crystal  symmetry  case  method  remark  formation energy [eV/atom]
Bi1 Sb1 Ta2 Zr4  No. 123  superlattice with a 1 + 1 repeat  PET-MAD-S 1.6 (machine-learned potential)  -  -0.28
ordered RhAl₀.₅Ga₀.₅  No. 225  superlattice with a 1 + 1 repeat  MS2  doubtful: it includes the strain energy of another functional's geometry  -0.92